{"compound": "MgGa2TiO6", "space_group": "Imma, orthorhombic", "method": "r²SCAN", "average volume per atom [Å³ per atom]": 11}
{"compound": "Ag2HfVO5", "space_group": "P4/nmm, tetragonal", "method": "r2SCAN+U", "average volume per atom [Å³ per atom]": 13}